Computed values

When P substituting for Se (next to 1 Cd and 3 Mg) in MgCdZnSe3 (P3m1) (1 in 12) is calculated with DFT (r2SCAN) (remark: doubtful: the moment doesn't fit the electron count, so bands are partly filled on this k-mesh), the net magnetic moment of the simulation cell (spin only) is 0.778 μB and the largest single-site spin moment (m_max) is 0.290 μB.